Within r²SCAN+rVV10, C16H8F8I4S2 (P-1) is found to have a splitting of the top two valence bands of 0.12 eV.
Within r²SCAN, RhPt7Cu4 (P-3m1) is found to have a volume magnetization μ_0M of 0.076 T and a spin polarization at the Fermi level of -5 %.